Calculated properties

Crystal	Space group	Case	Theory	Remark	Result
Hf-Ni-Cu-Ga compound Hf2NiCu3Ga2	P3m1	-	MACE-MPA-0 (machine-learned potential)	-	bulk modulus B 143 GPa
Sr-Hg-In compound SrHg2In2	I4/mmm	(100) surface, 6.9 Å thick film	DFT-PBEsol	doubtful	near-Fermi-level density of states (DOS, window half-width ≈ 0.2 eV) 0.654 states/eV per atom
platinum telluride Pt3Te2	R32	(0001) surface, 10.6 Å thick film	DFT (LDA)	-	near-Fermi-level density of states (DOS, window half-width ≈ 0.2 eV) 0.551 states/eV per atom
Mg-Sc-Ga compound MgScGa6	P4/mmm	-	DFT-r2SCAN	-	near-Fermi-level density of states (DOS, window half-width ≈ 0.4 eV) 0.373 states/eV per atom
Ba-Pt-Ga compound BaPtGa3	I4mm	(100) surface, 13.4 Å thick film	DFT-HSE06	-	computed energy band gap 0.00 eV
Pb3CdS2Se2	R-3m	(11-20) surface, 10.4 Å film	DFT-HSE06	-	E_vac − E_VBM 5.05 eV
Mg-Pt-Pd compound MgPt2Pd8	P-1	neutral palladium-site vacancy (VPd) (site 4 of 4), 33-atom supercell, referenced to the pure elements	DFT-HSE06	doubtful: it includes the strain energy of another functional's geometry	E_f 1.41 eV
TiTa2Ru4Al	P4/mmm	(110) surface, 10.9 Å film	DFT-HSE06	-	computed energy band gap 0.00 eV
niobium molybdenum selenide NbMoSe4	C2/m	-	r2SCAN+D3(BJ)	-	cell volume per atom 21.2 Å3/atom
zinc molybdenum nitride ZnMoN2	P63mc	(11-20) surface, 4.3 Å thick film	DFT-PBEsol	-	E_vac − E_VBM 4.70 eV
lanthanum ruthenium palladium silicide LaRuPdSi2	I-4m2	(100) surface, 8.2 Å thick film	DFT-HSE06	-	work function 4.03 eV
barium silver copper sulfide BaAgCuS2	Cmme	-	BEEF-vdW	doubtful	electron effective mass 0.82 m0
CdZn4O5	I-4	-	DFT-r2SCAN	-	cell volume per atom 12.6 Å3/atom
MgHf2C	R3m	-	DFT-r2SCAN	-	near-Fermi-level density of states (DOS, window half-width ≈ 0.2 eV) 0.590 states/eV per atom; mean magnitude of the group velocity on the Fermi surface 3.738 10⁵ m/s
Mg-Ir-Zn compound MgIr2Zn6	R-3m	(11-20) surface, 7.3 Å thick film	DFT-HSE06	doubtful: it includes the strain energy of another functional's geometry	surface energy 1.06 J/m^2
zirconium chromium nitride Zr3Cr2N5	C2/m	neutral zirconium-site vacancy (VZr) (site 1 of 2), 30-atom simulation cell	DFT-r2SCAN	-	mean outward relaxation of the nearest neighbours around the defect 0.097 Å; maximum displacement of a host atom from its unrelaxed position 0.159 Å